We ran r2SCAN with independent particles and r2SCAN's gap on orthorhombic CaTa2O6 (on the r2SCAN structure) and found that its electronic dielectric constant is 4.71. We ran optB86b-vdW on TbPO4 (I41/amd, no. 141) and found that its isotropic shear modulus is 61.5 GPa, its tensile modulus (isotropic) is 162 GPa, its isotropic Poisson's ratio is 0.319, its C11 is 281 GPa, its C12 is 30.5 GPa and its C13 is 97.7 GPa.